Eu2HfZrP4 [P2/m]
functional: r²SCAN
remark: not the ground state
formation energy: -1.55 eV/atom

Ag<sub>2</sub>HgSiS<sub>3</sub>Se [Cm]
functional: HSE
volume: 23.4 Å³/atom

Ti<sub>4</sub>MoCo<sub>3</sub> intermetallic [P4/mmm]
functional: GGA-PBEsol
bulk modulus: 190 GPa

InAl4P4Sb [R3m], +3% uniaxial strain along [11-20]
functional: PET-OMat-S (machine-learned potential)
remark: without LO-TO splitting
highest zone-center phonon frequency: 437 cm-1

VRh3 [Pm-3m], +2.4% uniaxial strain along [001], other dimensions held
functional: HSE
theoretical band gap: 0.00 eV

barium iron lead sulfide Ba<sub>3</sub>Fe<sub>2</sub>PbS<sub>9</sub> [P-3m1]
functional: GGA-PBEsol
theoretical band gap: 0.00 eV

Sc3GaN4 [Cmmm]
functional: GGA-PBEsol
volume: 10.8 Å³/atom

NaYIn2Cl6 [R3]
functional: PET-MAD-S 1.6 (machine-learned potential)
lowest optical phonon at the zone centre (negative if imaginary): 30.40 cm⁻¹